According to r²SCAN, Ga2AuHf in P4/mmm has a mean interband ε2 from 800 to 2500 nm of 27.
According to r2SCAN+rVV10, Ba2GaSb2 in C2/m has a mean interband ε2 from 800 to 2500 nm of 6.3.
According to r²SCAN, La2Pt3AuSi4 in P-4m2 has a mean interband ε2 from 800 to 2500 nm of 25.
At the r²SCAN level, AgPd5Ni4 in P4/mmm shows a mean interband ε2 from 800 to 2500 nm of 38.
At the r²SCAN level, Ga2Ir2Si in P-3m1 shows a mean interband ε2 from 800 to 2500 nm of 16.
According to r²SCAN, ZrNiRhGa in I-4m2 has a mean interband ε2 from 800 to 2500 nm of 28.
At the r²SCAN level, Cu2Zr3Si4 in C2/m shows a mean interband ε2 from 800 to 2500 nm of 39.
At the r²SCAN level, NdRu2Si2 in I4/mmm shows a mean interband ε2 from 800 to 2500 nm of 20.
According to r²SCAN, zirconium disilicide (ZrSi2) in Fddd has a mean interband ε2 from 800 to 2500 nm of 22.
At the r²SCAN level, Zr6P2N in C2/m shows a mean interband ε2 from 800 to 2500 nm of 32.
According to r²SCAN, Zn11Zr in I4_1/amd has a mean interband ε2 from 800 to 2500 nm of 43.
According to r²SCAN, LaAuAl in Imm2 has a mean interband ε2 from 800 to 2500 nm of 35.
At the r²SCAN level, La2Ni4GaP3 in P-4m2 shows a mean interband ε2 from 800 to 2500 nm of 23.
At the r²SCAN level, SnAl5Sr3Ba2 in P-6m2 shows a mean interband ε2 from 800 to 2500 nm of 27.
According to r²SCAN, IrCuGe4 in I4/mcm has a mean interband ε2 from 800 to 2500 nm of 31.
At the r²SCAN level, ruthenium (Ru) shows a mean interband ε2 from 800 to 2500 nm of 32.